DFT results

1. orthorhombic BaCN2 (space group Pnnm, orthorhombic): r2SCAN+rVV10 net moment 0.00 μB/atom
2. monoclinic AgMoO2(AsO4) (space group P21/c, monoclinic): r²SCAN net moment 0.00 μB/atom